{"compound": "Li₄PbSe₂I₂", "space_group": "P4/mmm", "method": "LAK", "mh* (harmonic average over directions) [m₀]": 0.926}
{"compound": "Mn₂TeSe", "space_group": "P3m1", "system": "antiferromagnetic order between adjacent (11-20) planes", "method": "optB88-vdW", "magnetization M [Bohr magnetons per atom]": 0.00}